Calculated properties

crystal & symmetry & system & method & electron affinity [eV] & measured \\
\hline
SnGe4Si & P3m1 & (11-20) surface, 6.1 Å film, hydrogen-capped & r2SCAN meta-GGA & 3.27 & - \\
AgP₂VSe₆ & C2 & 2D sheet, 2-layer-thick film & PBE+D3(BJ) & 4.79 & - \\
HgPSe₃ & C2/c & 2D sheet, 1L nanosheet & HSE06@PBE & 3.97 & - \\
corundum-type In2O3 & R-3c & (0001) surface, 7.2 Å film & DFT (PBE) & 4.77 & In2O3 (Ia-3): electron affinity 4.3 eV \\
ordered Mg₀.₅Zn₀.₅O & P4/mmm & (110) surface plane, 4.2 Å thick layer & PBE+D3 & 3.36 & - \\
HfPtS₄ & P2/m & 2D sheet, 1L nanosheet & PBE0@PBE & 4.64 & - \\
HfSiC2 & R3m & (11-20) surface, 8.2 Å film & PBE0@PBE & 2.41 & - \\
rhombohedral Bi₂Te₃ & - & 2D sheet, 2-layer-thick film & r²SCAN+rVV10 & 4.42 & Bi2Te3 (R-3m): electron affinity 5.2 eV \\
clinopyroxene MgGeO₃ & - & (001) surface plane, 5.1 Å thick layer & DFT (PBE) & 3.37 & - \\
CdPbSeTe & P3m1 & (112̄0) surface plane, 11.6 Å thick layer & DFT (PBE) & 3.50 & - \\
ordered Ga₀.₇₅Al₀.₂₅N & P3m1 & (112̄0) surface plane, 6.3 Å thick layer & AM05 & 3.61 & - \\
Cs₂GeCl₆ & Fm3̄m & (111) surface plane, 17.1 Å thick layer & DFT (PBE) & 4.24 & - \\